Simulation summary

Sc-Mg-Pd compound ScMg3Pd3 (space group No. 160) | r2SCAN | unscreened Drude plasma frequency ħω_p: 4.31 eV | smallest principal Drude plasma energy ħω_p: 4.22 eV | lowest-energy plasmon: 9.18 eV | −ε′/ε″ (633 nm): 1.1 | solar energy absorption of an opaque layer: 32 % | daylight transmittance of a 10 nm film: 36 %
In(NH3)(NH2)F2 (space group No. 14) | HSE06 | computed lowest direct bandgap: 5.32 eV | computed SOC-corrected band gap: 5.32 eV
ScMgHf2N (scandium magnesium hafnium nitride) (space group No. 123) | r2SCAN | wavelength of the reflectance dip: 610 nm | dip reflectance: 46 %
BaSrNiO4 (barium strontium nickel oxide) (space group No. 107) | r2SCAN+U | Ba-site V_zz: 1.14 ×10²¹ V/m² | EFG asymmetry parameter η at the Ba site: 0.00 | modulus of the barium nuclear quadrupole coupling e²Qq/h: 6.53 MHz | highest NQR transition frequency for Ba: 3.26 MHz | Sr-site V_zz: 0.79 ×10²¹ V/m² | EFG asymmetry parameter η at the Sr site: 0.00
Ag3Ga2Al6 (space group R-3m) | r2SCAN | Ga-site V_zz: -4.96 ×10²¹ V/m² | EFG asymmetry parameter η at the Ga site: 0.00 | modulus of the gallium nuclear quadrupole coupling e²Qq/h: 20.5 MHz | highest NQR transition frequency for Ga: 10.3 MHz
B11 ZrAg (space group No. 129) | r2SCAN | smallest silver–silver separation d_min: 2.87 Å | Zr–Ag nearest-neighbor distance: 3.06 Å
Y-Mg-Pd compound YMg4Pd2 (space group No. 136) | r2SCAN | Drude plasma frequency: 4.37 eV | Fermi velocity v_F (rms): 5.43 ×10⁵ m/s | product of electrical resistivity ρ and carrier mean free path λ: 15.1 ×10⁻¹⁶ Ω m² | lowest plasma frequency ω_p: 4.24 eV | maximum plasma frequency: 4.64 eV | ρλ along the most favorable axis: 15.1 ×10⁻¹⁶ Ω m²
Mn8Ga4CN3 (space group No. 164) | r2SCAN | shear modulus: 70.6 GPa | modulus of elasticity: 169 GPa | Poisson ratio: 0.20 | crystallographic density D_x: 6.80 g/cm³ | bulk modulus B: 93.1 GPa | universal elastic anisotropy (A_U): 0.16